Calculated properties

When a hafnium–oxygen divacancy in monoclinic HfO2 (O site surrounded by 3 Hf atoms averaging 2.08 Å away, m_tot(q = -2) = 0 μB, m_tot(q = -3) = 1 μB, q = -3 not in its ground-state configuration) is calculated with HSE06 (remark: the host also self-traps holes; such energies were too low in their lab check), the Eem^vert (h⁺ capture, initial q = -3) is 3.80 eV.
When H-adsorbed NbN(100) (θ = 7.7 H/nm², initially adsorbate-free surface) (lateral cell area of 0.78 nm²) is calculated with r2SCAN+rVV10 (remark: a rebuilt layer, which a real surface needn't reach; from a provisional projection), the mean ICOHP per H-N bond, added H with 1 N neighbors is -8.81 eV and the ⟨ICOBI⟩(H–N), added H, CN_N = 1 is 0.85.
We ran ωB97X-D3(BJ) on the complex of Ta(CH3)3Cl2 with atomic bromine that precedes the gas-phase abstraction yielding Ta(CH2)(CH3)2Cl2 and HBr (doublet spin state) and found that its spin density summed over the first reactant's atoms is 0.35.
We ran optB88-vdW//rev-vdW-DF2 on the reaction Co(CH2CHCH2)(CO)3* → Co(CO)3* + CH2CHCH2* on Si-terminated CoSi2(111) precovered with 6.1 Co per nm² (1.49 nm² cell) (remark: the same calculation in rev-vdW-DF2 missed its lab check on clean surfaces' barriers; the barrier may be far too high, as the path may not begin at the reactant's lowest pose; a lower path, on which other bonds change too, may exist; only an estimate, as no saddle converged; it binds differently on the clean surface; the clean surface's value is doubtful) and found that its ΔETS relative to the clean surface (gas-phase reference for both) is -1.88 eV.
We ran r²SCAN on the arsenic vacancy near the interface between HfO2 and Ga-terminated GaAs(001) (1.8 Å deep in GaAs, measured from interface 1 (upper cation-terminated (001) face of GaAs against HfO2), 4 Ga neighbours) (remark: one site in one model; one charge is only metastable; the same calculation in HSE06 missed its lab check) and found that its (+3/+1) charge transition level above the VBM of GaAs is -0.15 eV and its (+2/+1) charge transition level above the VBM of GaAs is -0.42 eV.
We ran PBEsol ΔSCF on r2SCAN geometries on Mg on B's site next to Si on B's site in BN in F-43m (charge 0, atom: Mg with 4 N at 1.80 to 1.85 Å, part of the defect) (remark: such values missed their lab check, which had only other elements; the frozen core may make Mg's shifts 10 to 20% too large) and found that its Mg 2p core-level binding energy shift relative to substitutional Mg on the B site in charge state -1 is 0.82 eV.
We ran r2SCAN on HSE06 geometries on titanium replacing silicon paired with a fluorine interstitial defect in 4H-SiC (4H polytype, charge 0, spin 1/2, on the quasi-cubic site of Si, about Cs symmetry, nucleus: C with 4 Si at 1.91 to 1.99 Å and 1 Ti at 2.20 Å, 2.2 Å from the atom with the most spin) (remark: this charge is never the stable one; in a test radical the isotropic part was over 25% off the all-electron value) and found that its carbon-13 contact hyperfine coupling is -6.47 MHz and its dipolar part of the ¹³C hyperfine interaction, (A∥ − A_iso)/2 is 4.17 MHz.
When the reaction MoH* → Mo* + H* on Mo/Si-terminated tetragonal MoSi2(110) is calculated with rev-vdW-DF2, the length of the breaking Mo-H bond in the transition state is 3.07 Å, the rigid-slab imaginary frequency at the first-order saddle point, given as a positive number is 175 1/cm, the net QTAIM charge on the adsorbate in the transition state is -0.49 e and the ZPE correction to the forward barrier is -0.04 eV.
We ran r2SCAN ΔSCF on r2SCAN+rVV10 geometries on an O atom (bonded to C and Hf; one of 4 alike) of intact adsorbed Hf(OEt)4 on NH2/NH-terminated β-Si3N4(0001) with 6.0 NH2 nm⁻² and 6.0 NH nm⁻² (0.67 nm⁻² coverage) (remark: not checked against measurements) and found that its core-level O 1s binding-energy shift (relative to O bonded to C and Hf in gaseous Hf(OEt)4, a mean over 4 such atoms) is -1.45 eV, its initial-state part of the O 1s shift (relative to O bonded to C and Hf in gaseous Hf(OEt)4, a mean over 4 such atoms) is -0.60 eV and its final-state (screening) part of the O 1s shift (relative to O bonded to C and Hf in gaseous Hf(OEt)4, a mean over 4 such atoms) is -0.85 eV.
When an In atom (neighbours O at 2.03, 2.08, 2.09 and 2.20 Å; nearest metal Zn at 3.10 Å; 2.44 Å from the defect) at an O vacancy (charge +2; the missing O was bonded to 1 In, 1 Ga and 1 Zn; nearest metals Zn at 2.3 Å, In at 2.4 Å, Ga at 2.6 Å, In at 3.0 Å and In at 3.2 Å) in non-crystalline In–Ga–Zn oxide with [In]:[Ga]:[Zn] = 2:3:1 is calculated with HSE06 ΔSCF on r2SCAN geometries (remark: not checked against measurements; a learned potential made the glass; includes a lasting rearrangement of the glass; without the cell's charged background, about 0.2 eV higher per unit of positive charge), the In 3d core-level binding energy shift relative to the In average in the defect-free film is 1.18 eV.
We ran DD-PBE0 on HSE06 geometries on carbon replacing oxygen paired with carbon replacing oxygen in monoclinic ZrO2 (charge +1, spin 1/2, on the O site with 3 Zr at a mean 2.09 Å and the O site with 3 Zr at a mean 2.09 Å, about C1 symmetry, nucleus: Zr with 6 O at 2.06 to 2.22 Å and 1 C at 2.38 Å, 2.38 Å from the atom with the most spin) (remark: hardly checked against measurements for such a metal; much of the isotropic part may be the PAW potential's error; the isotropic part is numerically unsure by about 3 MHz; the orbital term is left out, and may be large; the isotropic part lacks core polarization) and found that its isotropic hyperfine parameter a for zirconium-91 is 13.9 MHz.
We ran harmonic transition-state theory on rev-vdW-DF2 on the splitting of surface-bound CH3CCH into surface-bound CH2CCH and one hydrogen adatom on the silicon/titanium-terminated (131) face of C54 TiSi2 (a-axis shortest, c-axis longest) (remark: this method missed its lab check on barriers) and found that its log10(kf/s⁻¹) at 200 °C is 6.8, its log10(kf/s⁻¹) at 300 °C is 7.8, its log10(kf/s⁻¹) at 400 °C is 8.5, its log10(k_rev/s⁻¹) at 300 °C, per site at unit coverages is 8.0 and its log10 of the reaction probability per incident gas molecule at 300 °C is 0.0.
When the surface reaction SiHCl3* → SiCl3* + H* on NiSi (111), Ni/Si-terminated, carrying 1.9 Cp per nm² beforehand (simulation cell of 1.54 nm² in the surface plane) is calculated with RPBE//rev-vdW-DF2 (remark: the saddle is mainly another motion than the bond's breaking; the clean surface's cell may differ in width), the ΔETS relative to the clean surface (gas-phase reference for both) is -0.11 eV.
When the [Ni(NH3)3(H2O)3]³⁺ complex in water (octahedral, S = 1/2) is calculated with B3LYP-D4/C-PCM with no outer waters, the distance from the most positive H to its bonded O atom is 0.975 Å, the E_ZPE is 518.9 kJ mol⁻¹ and the number of atoms coordinated to Ni is 6.
When a Si dangling bond (backed by three N) with B in place of the Si (charge 0; 6.6 Å into the amorphous Si3N4 from the interface; nearest its centre are B at 0.0 Å, N at 1.5 Å and N at 1.5 Å) in a stack of Si3N4 with an overlayer of SiO2 is calculated with PBEsol on HSE06 geometries (remark: atoms' shifts narrowly missed their lab check; one small model of the interface), the initial-state Si 2p BE shift due to the defect for the atom with the higher of 2 distinct values 2.7 Å from its center is 0.10 eV, the mean initial-state Si 2p core-level shift (CLS) in binding energy due to the defect for 2 atoms at 2.8 Å from its centre is -0.05 eV, the defect-induced N 1s BE shift in the initial-state approximation (one atom, 3.1 Å from the defect center) is -0.08 eV, the defect-induced N 1s BE shift in the initial-state approximation (one atom, 3.2 Å from the defect center) is -0.04 eV, the mean initial-state N 1s core-level shift (CLS) in binding energy due to the defect for 2 atoms at 3.3 Å from its centre is -0.01 eV and the defect-induced Si 2p BE shift in the initial-state approximation (one atom, 3.5 Å from the defect center) is -0.01 eV.
We ran r²SCAN on cadmium replacing silicon in zircon-type HfSiO4 and found that its shortest Cd–O separation, defect charge +2 is 2.03 Å, its off-centre displacement of the Cd atom at charge +2 is 1.66 Å, its shortest Cd–O separation, defect charge +1 is 2.00 Å, its off-centre displacement of the Cd atom at charge +1 is 1.36 Å, its shortest Cd–O separation, defect charge -1 is 1.93 Å and its off-centre displacement of the Cd atom at charge -1 is 0.51 Å.
We ran RPBE//rev-vdW-DF2 on the reaction acac* → CH3C(O)CHC(CH2)O* + H* on Al-terminated Ni2Al3(10-11) (acac: acetylacetonate) and found that its barrier height from the adsorbed reactant to the transition state is 0.92 eV.
When an O atom (neighbours Zn at 1.90 Å (which has 4 O), Zn at 1.92 Å (4 O), Zn at 1.96 Å (4 O), Zn at 2.16 Å (4 O); 3.8 Å from the defect) at an O vacancy holding one H (charge -1; as H on metal; the missing O was bonded to 2 In and 2 Zn; nearest metals Zn at 1.9 Å, In at 1.9 Å, Zn at 2.4 Å, In at 2.6 Å and Zn at 3.0 Å) in amorphous InZnO_x (In/Zn = 1/2) is calculated with LAK on r2SCAN geometries (remark: such values missed their lab check; a learned potential made the glass; it may ionize in a larger cell; metals trap two of the electrons, and in HSE06 such forms are almost never as stable as charge +1), the ¹⁷O quadrupole coupling C_Q (eQV_zz/h) is 2.91 MHz and the asymmetry parameter η of the electric field gradient tensor is 0.53.
When carbon replacing oxygen paired with zinc replacing aluminum in alpha-Al2O3 in R-3c (charge 0, spin 1/2, about C1 symmetry, nucleus: Al with 5 O at 1.85 to 1.99 Å and 1 C at 2.04 Å, 2.04 Å from the atom with the most spin) is calculated with PBEsol on HSE06 geometries (remark: this charge is never the stable one), the ²⁷Al nuclear quadrupole coupling constant (NQCC) is -5.44 MHz and the site spin magnetisation (Voronoi-cell integration) is 0.032 electrons.
We ran HSE06 on La on Hf's site next to W on Hf's site in HfZrO4 in Pc (polar orthorhombic phase, Hf and Zr in alternate (001) planes, charge -2, spin 3/2, about C1 symmetry, nucleus: Hf with 7 O at 2.03 to 2.28 Å, 3.78 Å from the atom with the most spin) and found that its site spin magnetisation (Voronoi-cell integration) is 0.008 electrons and its d-projected spin magnetization within the atom's PAW sphere is 0.008 electrons.
When a free-standing slab model of the anatase (I41/amd) TiO2 (101) surface containing 6 cation layers (2x1 cell, bare film, Y-doped at 1 Ti sites with 1 interstitial H, cell area 39 Å², dopants in the 2nd cation layer) is calculated with one-shot HSE06 on r2SCAN+rVV10 orbitals and geometries (remark: not checked against measurements), the solution energy (taking up bixbyite Y2O3 and H2O and giving off rutile TiO2) is 0.617 eV per Y.
We ran HSE06 on r2SCAN geometries on an extra Sn atom in organosilicate glass (SiCOH) with one methyl group to three Si (charge 0, mean over cells) (remark: not checked against measurements; the glass is a bond-switching model; an electronic state is unsure) and found that its migration barrier over 10 Å from the lowest-energy site is 2.12 eV.
When an O atom (neighbours Ga at 1.86 Å (which has 3 O), Zn at 1.96 Å (4 O), Zn at 2.02 Å (5 O), Zn at 2.03 Å (5 O); 2.9 Å from the defect) at an O vacancy (charge 0; the missing O was bonded to 1 In, 1 Ga and 2 Zn; nearest metals Ga at 1.4 Å, Zn at 1.6 Å, Zn at 1.7 Å, In at 2.7 Å and Zn at 3.3 Å) in non-crystalline In–Ga–Zn oxide with [In]:[Ga]:[Zn] = 5:1:6 is calculated with r2SCAN with half a core hole (remark: such values missed their lab check; a learned potential made the glass), the chemical shift of the O K absorption edge onset vs. the same atom with the defect absent is -0.73 eV and the O K-edge XAS centroid shift vs. the same atom in the defect-free structure is 0.03 eV.
When a shorted metal-ferroelectric-metal structure of Pca2_1 Hf0.5Zr0.5O2(111) with Ru(0001) as top and bottom electrodes (6 cation planes thick, ordered alloy, hcp Ru strained to fit the film, abrupt single-domain model, polarization counted from cubic fluorite, with Al in place of the metal of the electrode's first plane at its top interface) is calculated with LDA on r2SCAN+rVV10 geometries (remark: not checked against measurements), the interface-averaged electron Schottky barrier in the up-polarized state minus that in the down-polarized state is -0.04 eV and the energy difference between polarization states (up minus down) is 0.27 J m⁻².